Calculated properties

Task: estimate the rev-vdW-DF2 on r2SCAN+rVV10 geometries result for the reaction Si-CH3 + H2S → Si-SH + CH4 of one molecule with one Si-CH3 bond in hydrogenated amorphous SiCN with 39 atomic percent hydrogen (simulated as Si36N22C28H54) (for cleavage of one typical 1.87 Å bond between the attacked Si center with 1 H and 3 C ligands and a leaving C connected to 3 H and 1 Si at 105, 113 and 114 degrees to that bond) (remark: the same calculation in r2SCAN+rVV10 missed its lab check on reaction energies; the glass is a bond-switching model).
Answer: overall reaction energy from the separated molecule and glass to the reacted glass and gaseous by-product (negative if exothermic) -0.82 eV